DFT results

When an In atom (bonded to 5 O at 2.10 to 2.18 Å) in amorphous InGaZnO4 of low density (4.75 g/cm³) (defect-free, quenched sample 6) is calculated with r2SCAN (remark: such values missed their lab check, which had only other elements; a learned potential made the glass), the quadrupole coupling C_Q of ¹¹⁵In is 243 MHz and the field-gradient asymmetry η is 0.53.
When the reaction OH* + EtOH → OEt* + H2O (EtOH = ethanol) on hydroxylated (-111) surface of monoclinic ZrO2, with 4.5 bridging OH groups per nm² (in-plane cell area 1.33 nm², pressure of the gas 10 Pa) is calculated with transition-state theory on HSE06-D3(BJ)//r²SCAN+rVV10 (remark: r2SCAN+rVV10 missed its lab check on sticking probabilities; an upper limit; no saddle was found), the log10 of the reaction probability per collision (250 °C) is 0.0.